First-principles data

Task: estimate the r²SCAN on HSE06 geometries result for C on Si's site next to N on C's site in 4H-SiC (P63mc) (4H polytype, charge 0, spin 1/2, on the hexagonal site of C and the quasi-cubic site of Si, about Cs symmetry).
Answer: net spin on all the C atoms 0.73 electrons, net spin on all the N atoms 0.02 electrons and net spin on all the Si atoms 0.24 electrons